Calculated properties

Q: What does r2SCAN+rVV10 give for C8O4Se2 (space group #58) (remark: no self-trapped carrier was found)?
A: The self-trapped hole (STH) binding energy is 0.00 eV.

Q: What does r2SCAN give for Y4Mg3Rh2 (space group P2/m)?
A: The net magnetization is 0.00 μ_B/atom.

Q: What does r2SCAN+U give for V2Mo2O11 (space group #62)?
A: The K_0 is 41 GPa.

Task: estimate the r2SCAN result for a W31In(211) slab (space group #225).
Answer: γ_surf 3.60 J/m²

Q: What does r2SCAN give for CaSc2Rh3 (space group #123)?
A: The K_0 is 114 GPa.

Task: estimate the r2SCAN+rVV10 result for YInTe3 (space group #12).
Answer: G 14 GPa and Young modulus 38 GPa

Q: What does r2SCAN give for CrB2 (space group R-3m) (remark: with most of the surface rearranged)?
A: The average surface energy γ_avg of the Wulff particle is 2.626 J/m², the flatness of the equilibrium crystal shape is 1, the equilibrium crystal shape (ECS) elongation is 1.14, the ECS sphericity is 0.95 and the nanoparticle formation energy (size 5 nm) is -0.178 eV atom⁻¹.

Q: What does r2SCAN+rVV10 give for Cd4TeSe3 (space group I-42m)?
A: The theoretical density is 5.66 g cm⁻³, the energy above the convex hull of competing phases is 8 meV atom⁻¹ and the cohesive energy is 2.65 eV atom⁻¹.

Task: estimate the r2SCAN result for SrAu5Hg (space group I-4m2).
Answer: net magnetization 0.00 μ_B/atom

Task: estimate the r2SCAN result for Pt32C (space group Pm-3m) (no spin).
Answer: mean atomic volume 15.1 Å³ per atom

Measurements on CuInSe2 (I-42d) find a formation enthalpy of -200 kJ/mol.
Task: estimate the r2SCAN result for CuInSe2 (space group #115).
Answer: enthalpy of formation -0.56 eV atom⁻¹

Q: What does HSE06 give for ScV2O4 (space group #141)?
A: The theoretical energy gap is 0.00 eV.

Q: What does r2SCAN give for the (10-2) surface of Zn2GeSiN4 (space group P21)?
A: The γ_surf is 2.05 J/m².

Task: estimate the r2SCAN result for an ErFeIr(121) slab (space group #74).
Answer: γ_surf 2.05 J/m²

Task: estimate the r2SCAN result for YAl3N4 (space group #8).
Answer: enthalpy of formation -1.43 eV atom⁻¹

Task: estimate the r2SCAN+rVV10 result for the (10-12) surface of Ni2HfSb (space group P63/mmc) (no spin).
Answer: vacuum work function 4.07 eV